{"compound": "monoclinic Cu3AlIn2Se6", "space_group": "C2", "method": "HISS+SOC", "remark": "doubtful: it includes the strain energy of another functional's geometry", "enthalpy of mixing ΔH_mix from the P-4m2 end members CuAlSe2 and CuInSe2 [meV atom⁻¹]": -7.874}